Calculated properties

Formula  Symmetry  Functional  Result  observed
orthorhombic GaMgSc  Cmcm, No. 63  DFT (r2SCAN)  maximum local magnetic moment 0.09 μB; magnetic polarization J 0.04 T; modulus of the electron spin polarization P(E_F) 20 %; energy gain of the FM state over the most stable alternative spin configuration 2 meV per magnetic atom  -
Li2AgF4  P21/c  DFT (r2SCAN)  maximum local magnetic moment 0.50 μB; magnetic polarization J 0.00 T; energy gain of the FM state over the most stable alternative spin configuration -64.1 meV per magnetic atom  -
triclinic Cr₂Fe₄Sr₂O₁₁  P1, No. 1  r²SCAN+U  maximum local magnetic moment 3.68 μB; magnetic polarization J 0.00 T; energy gain of the FM state over the most stable alternative spin configuration -213 meV per magnetic atom  -
orthorhombic PdVAs  Pnma, No. 62  DFT (r2SCAN)  maximum local magnetic moment 2.10 μB; magnetic polarization J 0.00 T; modulus of the electron spin polarization P(E_F) 0.0 %; energy gain of the FM state over the most stable alternative spin configuration -34 meV per magnetic atom  -
orthorhombic Fe₂LiF₅  Cmcm, No. 63  r²SCAN+U  maximum local magnetic moment 3.42 μB; magnetic polarization J 0.00 T; energy gain of the FM state over the most stable alternative spin configuration -12 meV per magnetic atom  -
monoclinic FeAgCsF₆  C2/c, No. 15  DFT (r2SCAN)  maximum local magnetic moment 3.91 μB; magnetic polarization J 0.00 T; energy gain of the FM state over the most stable alternative spin configuration -102 meV per magnetic atom  -
tetragonal PtNi₂Co  I4/mmm, No. 139  DFT (r2SCAN)  maximum local magnetic moment 2.05 μB; magnetic polarization J 0.95 T; modulus of the electron spin polarization P(E_F) 72 %; energy gain of the FM state over the most stable alternative spin configuration 81 meV per magnetic atom  -
tetragonal FeMnCl₂F₄  P4̄2₁m, No. 113  r²SCAN+U  maximum local magnetic moment 3.99 μB; magnetic polarization J 0.00 T; energy gain of the FM state over the most stable alternative spin configuration -57.9 meV per magnetic atom  -
monoclinic VCr₂S₄  C2/m, No. 12  DFT (r2SCAN)  maximum local magnetic moment 2.61 μB; magnetic polarization J 0.00 T; energy gain of the FM state over the most stable alternative spin configuration -101 meV per magnetic atom  -
monoclinic CuOHF  Pc, No. 7  DFT (r2SCAN)  maximum local magnetic moment 0.68 μB; magnetic polarization J 0.00 T; energy gain of the FM state over the most stable alternative spin configuration -31.5 meV per magnetic atom  -
triclinic Cr₅F₁₂  P1̄, No. 2  r²SCAN+U  maximum local magnetic moment 3.05 μB; magnetic polarization J 0.18 T; energy gain of the FM state over the most stable alternative spin configuration -16.5 meV per magnetic atom  -
hexagonal RbMnCl3  P63/mmc  r²SCAN+rVV10  maximum local magnetic moment 4.36 μB; magnetic polarization J 0.00 T; energy gain of the FM state over the most stable alternative spin configuration -65 meV per magnetic atom  RbMnCl3 (phase not stated): ordered moment 4.2 μB (for Mn, 4.2 K, from (102) magnetic line, neutron diffraction)
monoclinic GdCs₉Te₆  Cm, No. 8  DFT-PBE  maximum local magnetic moment 6.96 μB; magnetic polarization J 0.08 T; energy gain of the FM state over the most stable alternative spin configuration 0.0 meV per magnetic atom  -
trigonal CsFeS₂O₈  P3̄, No. 147  r²SCANh  maximum local magnetic moment 4.08 μB; magnetic polarization J 0.00 T; energy gain of the FM state over the most stable alternative spin configuration -5 meV per magnetic atom  -
CdI2-type MnI₂  -  hybrid DFT (HSE06)  maximum local magnetic moment 4.62 μB; magnetic polarization J 0.00 T  ordered moment 4.6 μB (hexagonal, for Mn, neutron diffraction)
CaMn2N2  Imm2  DFT (r2SCAN)  maximum local magnetic moment 2.91 μB; magnetic polarization J 0.00 T; energy gain of the FM state over the most stable alternative spin configuration -185.5 meV per magnetic atom  -